First-principles data

SevenNet-0 (machine-learned potential) gives TiO2 (P42/nmc, no. 137) (remark: doubtful: the cell is unstable against strain in DFT) a C11 of 223.9 GPa, a C12 of 299.2 GPa, a C13 of 48.68 GPa, a C33 of 84.35 GPa and a C44 of -55.02 GPa.

PET-MAD-S 1.6 (machine-learned potential) predicts that Ti4Ge3C (P-43m, no. 215) has a C11 of 75.21 GPa, a C12 of 81.37 GPa and a C44 of -97.52 GPa.

MACE-MPA-0 (machine-learned potential) predicts that ScBiO2Se (I4mm, no. 107) has a C11 of 147.4 GPa, a C12 of 50.87 GPa, a C13 of 28.37 GPa, a C33 of 113.6 GPa and a C44 of -28.45 GPa.

SevenNet-0 (machine-learned potential) gives MnVO3 (R-3, no. 148) (remark: doubtful: the cell is unstable against strain in DFT) a C11 of 190.1 GPa, a C12 of 159.3 GPa, a C13 of 101.4 GPa, a C33 of 179.9 GPa and a C44 of 25.60 GPa.

PET-OMat-S (machine-learned potential) gives KAgCl2 (P-3m1, no. 164) a C11 of 36.74 GPa, a C12 of 21.85 GPa, a C13 of 17.96 GPa, a C33 of 48.97 GPa and a C44 of -0.09 GPa.

PET-OMAD-S (machine-learned potential) gives In2GaSbAs4 (I-4, no. 82) a C11 of 52.93 GPa, a C12 of 45.27 GPa, a C13 of 43.67 GPa, a C33 of 62.51 GPa and a C44 of -43.72 GPa.

PET-OMAD-S (machine-learned potential) predicts that Ca6P3Br2Cl (P31m) has a C11 of 61.91 GPa, a C12 of 20.76 GPa, a C13 of 22.86 GPa, a C33 of 72.14 GPa and a C44 of -0.60 GPa.

PET-MAD-S 1.6 (machine-learned potential) gives Hf2Mo2C3 (R3m, no. 160) a C11 of 378.3 GPa, a C12 of 150.9 GPa, a C13 of 141.8 GPa, a C33 of 406.1 GPa and a C44 of -25.52 GPa.